Computed values

With RPBE//rev-vdW-DF2, we obtain for the reaction Ir(MeCp)(chd)* + O* → Ir(MeCp)* + cyclo[CH(O)CHCH2CH2CHCH]* on Ir(111) (chd: 1,3-cyclohexadiene) (remark: this method puts whole depositions too far uphill) a reaction energy for separately adsorbed reactants and products of -1.89 eV.
Calculations on the elementary step SiH2SiH2* → 2SiH2* on NiSi(111) (Ni/Si-terminated) with r²SCAN+rVV10//rev-vdW-DF2 (remark: not checked against measurements) yield a reaction energy for separately adsorbed reactants and products of -0.03 eV.
Calculations on the reaction O-H* + HfCp2Me2 → O-Hf(C5H5)2Me* + CH4 (HfCp2Me2 = bis(cyclopentadienyl)dimethylhafnium) on model native oxide of Mo: a-MoO3, 4.1 OH nm⁻² (1.46 nm² cell) with r²SCAN+rVV10 (remark: not checked against measurements; one patch of a glass that a learned potential made) yield a ΔE, separated reactants → separated products of -2.79 eV.
Calculations on the reaction SiHI3* → SiHI2* + I* on Ru/Si-terminated CsCl-type RuSi(110) with optB88-vdW//rev-vdW-DF2 (remark: not checked against measurements) yield a reaction energy for separately adsorbed reactants and products of -1.83 eV.
Calculations on the reaction CNH2* → NH2* + C* on Si-terminated CoSi2(111) with rev-vdW-DF2 (remark: not checked against measurements; the surface itself rearranges) yield a reaction energy for separately adsorbed reactants and products of 0.35 eV.
With r²SCAN+rVV10, we obtain for the etch step (*O)SiF3 + PF3(g) → *OPF2 + SiF4(g) (PF3 breaking the last Si-O back bond; once the site has reacted with 2 HF) on α-cristobalite SiO2(101) surface with 4.9 single silanols/nm² (1.63 nm² cell) (remark: not checked against measurements) an E(separated products) − E(separated reactants) of 0.06 eV.
With RPBE//rev-vdW-DF2, we obtain for the reaction CH2C(O)CC(C)O* + O* → CHC(O)CC(C)O* + OH* on the Mo(321) surface (remark: not checked against measurements) a reaction energy for separately adsorbed reactants and products of 0.04 eV.
Calculations on the elementary step Mo(CH3NCH2)* → Mo* + CH3NCH2* on the Si-terminated (112) surface of the tetragonal polymorph of MoSi2 with optB88-vdW//rev-vdW-DF2 (remark: this method puts whole depositions too far uphill) yield a reaction energy for separately adsorbed reactants and products of 0.77 eV.
Calculations on CH2NH* → CH2* + NH* on Si-terminated TaSi2(10-12) with r²SCAN+rVV10//rev-vdW-DF2 (remark: not checked against measurements; the surface itself rearranges) yield a reaction energy for separately adsorbed reactants and products of -1.01 eV.
Calculations on the reaction CH3N(CH2)CHCHN(CH2)CH3* → CH3N(CH2)CHCN(CH2)CH3* + H* on Ni-terminated δ-Ni2Si(100) (axes b < a < c) with RPBE//rev-vdW-DF2 (remark: not checked against measurements) yield a reaction energy for separately adsorbed reactants and products of 0.97 eV.
With rev-vdW-DF2, we obtain for cyclo[C(C(C)(CH3))CHCHC(CO)CHCH]_ad + O_ad → cyclo[C(C(C)(CH2))CHCHC(CO)CHCH]_ad + OH_ad on the (10-11) surface of Ru (remark: not checked against measurements) a reaction energy for separately adsorbed reactants and products of 0.26 eV.
With optB88-vdW//r²SCAN+rVV10, we obtain for the reaction N-H* + MoCl5 → N-MoCl4* + HCl at a full inhibitor layer of butanoic acid (bound by nPrCOOH + NH2* → C4H7O2* + NH3; 4.3 per nm²) on amorphous Si3N4 with 4.3 NH2 and 4.3 NH per nm² (1.16 nm² cell) (remark: not checked against measurements; its edge-sharing tetrahedra may be unusually reactive; one patch of a glass that a learned potential made; the separated products may be too high; the slab has a lower form) a ΔE, separated reactants → separated products of -0.18 eV.